Calculations on Ag2 Ge1 Hg1 S2 Te2 [No. 5] with GW (G₀W₀@r2SCAN) yield a theoretical band gap of 1.02 eV.

With HSEsol, we obtain for Hg2 Mg1 Se3 [No. 44] a theoretical band gap of 0.86 eV.

Calculations on Cu1 Ga1 Zn3 (1 0 0) [No. 63] (d_slab = 4.3 Å) with r2SCAN+D3(BJ)-ATM yield a theoretical band gap of 0.00 eV.

Calculations on Mg1 O3 Ru1 [No. 182] with N12 yield a theoretical band gap of 0.00 eV.

Calculations on AgCl [R3m] with HSE12 yield a theoretical band gap of 3.08 eV. In experiments on AgCl (Fm-3m), the band gap is 3.2 eV (298 K).

Calculations on Ga8Al4AsPSb10 [Cm] with r2SCAN yield a theoretical band gap of 0.00 eV.

With HISS, we obtain for Ag2 Ge1 In2 O6 (0 1 0) [No. 12] (d_slab = 9.5 Å) a theoretical band gap of 2.39 eV.

Calculations on Au3 Ti1 Zn2 (1 1 0) [No. 123] (d_slab = 4.3 Å) with WC yield a theoretical band gap of 0.00 eV.

With PBEsol, we obtain for Fe2Rh4Pt3 [C2/m] (remark: not the ground state) a theoretical band gap of 0.00 eV.

Calculations on VNiGa2 [P4/mmm] with HSE06 yield a theoretical band gap of 0.00 eV.

With HSE06, we obtain for perovskite ScVO3 a theoretical band gap of 2.41 eV.

Calculations on C5 Nb2 Ta1 V2 (1 1 0) [No. 12] (d_slab = 11.6 Å) with rev-vdW-DF2 yield a theoretical band gap of 0.00 eV.